[PBEsol+D3] hexagonal ZnS, under biaxial strain of +1.5% in the (10-10) plane, other dimensions fixed: calculated minimum direct band gap = 2.083 eV; vs experimental value: unstrained ZnS (2H, P63mc): band gap 3.91 eV (2 K, gap at Gamma)